r2SCAN meta-GGA run on Ti-Ta-Co-Ga compound TiTaCo3Ga (space group P3m1, trigonal) finished: E_f = -0.39 eV/atom
r2SCAN meta-GGA run on SrZnO2 (space group P4/mmm) finished: E_f = -2.16 eV/atom
r2SCAN meta-GGA run on K2Ge2O5 (space group P21/c, monoclinic) finished: E_f = -1.90 eV/atom
r2SCAN meta-GGA run on strontium lanthanum aluminum oxide SrLa2Al3O9 (space group P-3m1, trigonal) finished: E_f = -3.37 eV/atom
r2SCAN meta-GGA run on OsIrSiP7 (space group Pc, monoclinic) finished: E_f = -0.51 eV/atom
r2SCAN+rVV10 run on cesium rubidium thallium telluride CsRbTl2Te4 (space group I422, tetragonal) finished: E_f = -0.68 eV/atom
r2SCAN meta-GGA run on Bi15NiTi15SbO56 (space group C2, monoclinic) finished: E_f = -2.33 eV/atom
r2SCAN+rVV10 run on In3SbSe3 (space group Pm, monoclinic) finished: E_f = -0.55 eV/atom
r2SCAN meta-GGA run on Ga3O3N (space group R-3m, rhombohedral) finished: E_f = -1.61 eV/atom
r2SCAN+rVV10 run on calcium palladium oxide Ca4PdO5 (space group I4/m, tetragonal) finished: E_f = -2.68 eV/atom
r2SCAN meta-GGA run on nickel palladium oxide NiPdO3 (space group P21/c, monoclinic) finished: E_f = -0.78 eV/atom
r2SCAN+rVV10 run on Li6ZnGeSi2Te2Se8 (space group P21, monoclinic) finished: E_f = -0.89 eV/atom